DFT results

Formula & Space group & System & Functional & Remark & Resonance frequency for phonon scattering [THz] \\
\hline
GaInZnO4 & R3m, no. 160 & substitutional Sb impurity at the Ga site, ordered structure, neutral charge state & PBEsol (partly with r2SCAN force constants) + T-matrix & not checked against measurements; the real, disordered material conducts heat much less well & 1.5 \\